First-principles data

[r²SCAN] MgPdPtIn (F-43m): Fermi-level DOS including spin-orbit effects = 0.36 per eV per atom
[r²SCAN] Ti5Mn4Ir (P4/mmm): Fermi-level DOS including spin-orbit effects = 0.67 per eV per atom, cohesive energy including spin-orbit coupling = 4.59 eV per atom
[r²SCAN] SrPd5Bi2 (Immm): Fermi-level DOS including spin-orbit effects = 0.49 per eV per atom
[r²SCAN] Ba2IrZn (Amm2): Fermi-level DOS including spin-orbit effects = 0.57 per eV per atom
[r²SCAN] CaRhIrSn2 (P4/nmm): Fermi-level DOS including spin-orbit effects = 0.43 per eV per atom
[r²SCAN] NiIr2Zn5 (I4/mmm): Fermi-level DOS including spin-orbit effects = 0.30 per eV per atom, cohesive energy including spin-orbit coupling = 3.31 eV per atom
[r²SCAN] La2IrPd3Sb4 (P-4m2): Fermi-level DOS including spin-orbit effects = 0.46 per eV per atom
[r²SCAN] Nb13W3 (Amm2): Fermi-level DOS including spin-orbit effects = 1.18 per eV per atom, cohesive energy including spin-orbit coupling = 6.59 eV per atom